{"compound": "ZrTiN₂I₂", "space_group": "Pmm2", "system": "2D form, 1L", "method": "PBE+D3(BJ)", "remark": "doubtful", "E_vac − E_CBM [eV]": 4.96}